Calculated properties

[HSE06 on r2SCAN+rVV10 geometries] vacancy of oxygen at the 180-degree domain wall on (010) in polar orthorhombic (Pca21) HfO2, with the tetragonal pattern kept and the polar layers in register, at -1% biaxial strain across the polar axis, charge +2, defect at (0.25, 0.75, 0.25) of the non-polar parent's cell, 3-fold O site, one defect per 53 Å² of wall, wall moving with oxygen staying in its cation tetrahedron (remark: not checked against measurements): E_b of the pristine domain wall (same wall area) = 0.193 eV
[r2SCAN meta-GGA] InGaZnO4 with an amorphous structure, O atom (bonded to 2 In and 1 Ga; to 2 In, 1 Ga and 1 Zn without the defect; 2.74 Å from the defect) at an O vacancy holding one H (charge +1; as H on metal; the missing O was bonded to 2 In and 2 Zn; nearest metals Zn at 1.9 Å, In at 2.0 Å, In at 2.4 Å, Zn at 2.5 Å and Zn at 3.8 Å) (remark: not checked against measurements; a learned potential made the glass; without the cell's charged background, about 0.2 eV higher per unit of positive charge; with the core hole its sign may differ): initial-state O 1s core-level binding energy shift relative to the O average in the defect-free film = 0.19 eV, initial-state chemical shift of the O 1s XPS binding energy from the same atom's defect-free value = 0.17 eV
[ωB97X-D3(BJ)] gaseous SiCl3(NSi2H6)⁺, doublet, cation of: trichloro(disilylamino)silane: Hirshfeld charge on the central silicon = 0.42 e, Hirshfeld charge per Cl atom = 0.01 e, Hirshfeld charge on the disilylamido ligand = 0.55 e, Hirshfeld spin population on the central Si atom = 0.03, lowest Hirshfeld spin population among the chlorine atoms = 0.00, most positive spin population of an individual chlorine atom from Hirshfeld analysis = 0.04
[HSE06 ΔSCF on r2SCAN+rVV10 geometries] α-cristobalite SiO2(101) surface with 4.9 single silanol groups per nm², surface O atom (bonded to Si, and to C of the adsorbate; 0.3 Å below the adsorbate-free surface's top heavy atom) beside reacted CH2 (turned into CH3 (with H from the slab, on O)), areal coverage of 0.61 per square nanometer (remark: its lab check passed, but had no case like this; other products may be lower): BE(O 1s) relative to E_vac of the surface prior to adsorption (single-line experimental calibration) = 538.24 eV, O 1s binding energy shift relative to the substrate peak = 0.29 eV